Within r²SCAN, La2NiPt in P21/m is found to have a stiffness coefficient c44 of 18.6 GPa, a stiffness coefficient c55 of 16.1 GPa, a stiffness coefficient c66 of 27.8 GPa, a stiffness coefficient c15 of -2.1 GPa, a stiffness coefficient c25 of 2.8 GPa and a stiffness coefficient c35 of -2.8 GPa.

Fe2(TeO3)3 (iron(III) tellurite) in Pnma was studied in r²SCAN+U, where its stiffness coefficient c44 equals 22.1 GPa, its stiffness coefficient c55 equals 22.7 GPa and its stiffness coefficient c66 equals 44.6 GPa.

Within r²SCAN+rVV10, LaPbKBr6 in P-31c is found to have a stiffness coefficient c11 of 27.0 GPa, a stiffness coefficient c12 of 17.8 GPa, a stiffness coefficient c13 of 11.7 GPa, a stiffness coefficient c33 of 15.6 GPa, a stiffness coefficient c44 of 5.9 GPa and a stiffness coefficient c15 of 2.2 GPa.

Within r²SCAN, Ag2Mg5La in Immm is found to have a stiffness coefficient c11 of 52.5 GPa, a stiffness coefficient c12 of 41.9 GPa, a stiffness coefficient c13 of 47.5 GPa, a stiffness coefficient c22 of 77.5 GPa, a stiffness coefficient c23 of 31.3 GPa and a stiffness coefficient c33 of 75.6 GPa.

Cd2BaP2 in P-3m1 was studied in r²SCAN+rVV10, where its stiffness coefficient c11 equals 112 GPa, its stiffness coefficient c12 equals 33.5 GPa, its stiffness coefficient c13 equals 33.7 GPa, its stiffness coefficient c33 equals 103 GPa, its stiffness coefficient c44 equals 32.7 GPa and its stiffness coefficient c14 equals 5.8 GPa.

Within r²SCAN+rVV10, AgLa4Se2S in P2/m is found to have a stiffness coefficient c44 of 43.9 GPa, a stiffness coefficient c55 of 40.0 GPa, a stiffness coefficient c66 of 32.5 GPa, a stiffness coefficient c15 of -15.9 GPa, a stiffness coefficient c25 of 19.2 GPa and a stiffness coefficient c35 of 0.6 GPa.

Sn2Ni2NbSc in R3m was studied in r²SCAN, where its stiffness coefficient c11 equals 232 GPa, its stiffness coefficient c12 equals 79.0 GPa, its stiffness coefficient c13 equals 79.4 GPa, its stiffness coefficient c33 equals 220 GPa, its stiffness coefficient c44 equals 82.3 GPa and its stiffness coefficient c14 equals 6.6 GPa.

Within r²SCAN, AlAg3Sr in Cmcm (remark: elastically unstable) is found to have a stiffness coefficient c44 of -3.8 GPa, a stiffness coefficient c55 of 23.7 GPa and a stiffness coefficient c66 of 31.2 GPa.

TiZrC in C2/m was studied in r²SCAN, where its stiffness coefficient c44 equals 115 GPa, its stiffness coefficient c55 equals 55.2 GPa, its stiffness coefficient c66 equals 39.6 GPa, its stiffness coefficient c15 equals 12.1 GPa, its stiffness coefficient c25 equals 26.3 GPa and its stiffness coefficient c35 equals -40.5 GPa.

Within r²SCAN+U, CrMnY2O6 in P21/c is found to have a stiffness coefficient c46 of 1.4 GPa.

Bi4Pt4Ba3 in Immm was studied in r²SCAN+rVV10, where its stiffness coefficient c11 equals 127 GPa, its stiffness coefficient c12 equals 42.9 GPa, its stiffness coefficient c13 equals 64.4 GPa, its stiffness coefficient c22 equals 85.7 GPa, its stiffness coefficient c23 equals 48.1 GPa and its stiffness coefficient c33 equals 118 GPa.

Within r²SCAN+U, TiF3 (titanium(III) fluoride) in Cmmm is found to have a stiffness coefficient c11 of 164 GPa, a stiffness coefficient c12 of 127 GPa, a stiffness coefficient c13 of 19.4 GPa, a stiffness coefficient c22 of 188 GPa, a stiffness coefficient c23 of 20.0 GPa and a stiffness coefficient c33 of 274 GPa.

Within r²SCAN, Nb4CS5 in C2/m is found to have a stiffness coefficient c46 of -9.8 GPa.

Mg8Au6Al in R-3 was studied in r²SCAN, where its stiffness coefficient c11 equals 120 GPa, its stiffness coefficient c12 equals 62.7 GPa, its stiffness coefficient c13 equals 51.1 GPa, its stiffness coefficient c33 equals 131 GPa, its stiffness coefficient c44 equals 41.4 GPa and its stiffness coefficient c14 equals 0.2 GPa.

Within r²SCAN, ordered Sr0.25Ca0.75RuO3 in Pm is found to have a stiffness coefficient c44 of 83.4 GPa, a stiffness coefficient c55 of 108 GPa, a stiffness coefficient c66 of 67.7 GPa, a stiffness coefficient c15 of 4.5 GPa, a stiffness coefficient c25 of 0.8 GPa and a stiffness coefficient c35 of 2.5 GPa.

Pt5Sc in Cmmm was studied in r²SCAN, where its stiffness coefficient c11 equals 299 GPa, its stiffness coefficient c12 equals 189 GPa, its stiffness coefficient c13 equals 202 GPa, its stiffness coefficient c22 equals 316 GPa, its stiffness coefficient c23 equals 184 GPa and its stiffness coefficient c33 equals 315 GPa.

Within r²SCAN, K3Na3Nb8O15(PO4)5 in R32 is found to have a stiffness coefficient c11 of 182 GPa, a stiffness coefficient c12 of 91.3 GPa, a stiffness coefficient c13 of 38.5 GPa, a stiffness coefficient c33 of 239 GPa, a stiffness coefficient c44 of 49.3 GPa and a stiffness coefficient c14 of -1.2 GPa.

Within r²SCAN, TaNdNaKO5 in P4/nmm is found to have a stiffness coefficient c11 of 191 GPa, a stiffness coefficient c12 of 39.4 GPa, a stiffness coefficient c13 of 47.3 GPa, a stiffness coefficient c33 of 117 GPa, a stiffness coefficient c44 of 32.3 GPa and a stiffness coefficient c66 of 31.0 GPa.

Au2AgY3 in P4/mmm was studied in r²SCAN, where its stiffness coefficient c11 equals 129 GPa, its stiffness coefficient c12 equals 67.2 GPa, its stiffness coefficient c13 equals 66.0 GPa, its stiffness coefficient c33 equals 125 GPa, its stiffness coefficient c44 equals 34.6 GPa and its stiffness coefficient c66 equals 34.5 GPa.

Within r²SCAN, La2Au4GeBi in P-3m1 is found to have a stiffness coefficient c11 of 110 GPa, a stiffness coefficient c12 of 89.3 GPa, a stiffness coefficient c13 of 64.2 GPa, a stiffness coefficient c33 of 95.2 GPa, a stiffness coefficient c44 of 21.3 GPa and a stiffness coefficient c14 of -0.5 GPa.

Within r²SCAN+U, Ti4Cr2O11 in P-1 is found to have a stiffness coefficient c44 of 101 GPa, a stiffness coefficient c55 of 130 GPa, a stiffness coefficient c66 of 117 GPa, a stiffness coefficient c14 of -15.1 GPa, a stiffness coefficient c15 of 23.7 GPa and a stiffness coefficient c16 of 39.9 GPa.

TaSeO5 in P1 was studied in r²SCAN, where its stiffness coefficient c45 equals 10.7 GPa, its stiffness coefficient c46 equals -5.0 GPa and its stiffness coefficient c56 equals -6.6 GPa.

SrMg2As2O8 in P-1 was studied in r²SCAN, where its stiffness coefficient c11 equals 185 GPa, its stiffness coefficient c12 equals 52.7 GPa, its stiffness coefficient c13 equals 52.2 GPa, its stiffness coefficient c22 equals 62.3 GPa, its stiffness coefficient c23 equals 47.3 GPa and its stiffness coefficient c33 equals 136 GPa.

pyrite-type iron diselenide was studied in r²SCAN, where its stiffness coefficient c11 equals 308 GPa, its stiffness coefficient c12 equals 32.0 GPa and its stiffness coefficient c44 equals 91.7 GPa.